DFT results

Calculations on Ca2HfZrN4 [P2/m] with r2SCAN meta-GGA yield an E_coh (SOC) of 6.16 eV atom⁻¹.
Calculations on RbK2IrO2 [Pnnm] with r2SCAN meta-GGA yield an E_coh (SOC) of 3.45 eV atom⁻¹.
Calculations on LiNbIrAl [F-43m] with r2SCAN meta-GGA yield an E_coh (SOC) of 5.23 eV atom⁻¹.
Calculations on Ta8O13(SO4)8 [R-3] with r2SCAN meta-GGA yield an E_coh (SOC) of 5.55 eV atom⁻¹.
Calculations on Rh2IrO6 [P42/mnm] with r2SCAN meta-GGA yield an E_coh (SOC) of 4.77 eV atom⁻¹.
Calculations on PtScTaO6 [P42nm] with r2SCAN meta-GGA yield an E_coh (SOC) of 6.23 eV atom⁻¹.
With r2SCAN meta-GGA, we obtain for La8MgHf4O20 [Pm] an E_coh (SOC) of 7.04 eV atom⁻¹.
With r2SCAN+rVV10, we obtain for Rb2OsO3 [P63/m] an E_coh (SOC) of 4.49 eV atom⁻¹.
With r2SCAN meta-GGA, we obtain for RbOsO4F [C2/m] an E_coh (SOC) of 4.53 eV atom⁻¹.
With r2SCAN meta-GGA, we obtain for NaOs(PO4)2 [C2/m] an E_coh (SOC) of 5.16 eV atom⁻¹.
Calculations on C6H16Cl6HfN2S2 [P21/c] with r2SCAN+rVV10 yield an E_coh (SOC) of 3.99 eV atom⁻¹.
Calculations on Mg2IrH5 [I4mm] with r2SCAN meta-GGA yield an E_coh (SOC) of 3.11 eV atom⁻¹.
Calculations on Na3TaS4 [Fdd2] with r2SCAN meta-GGA yield an E_coh (SOC) of 4.16 eV atom⁻¹.
Calculations on KPtF6 [R-3] with r2SCAN meta-GGA yield an E_coh (SOC) of 3.39 eV atom⁻¹.
Calculations on C18H32N8O6PtS4 [P-1] with r2SCAN+rVV10 yield an E_coh (SOC) of 4.43 eV atom⁻¹.
With r2SCAN meta-GGA, we obtain for scheelite-type NaLaW2O8 [I-4] an E_coh (SOC) of 6.31 eV atom⁻¹.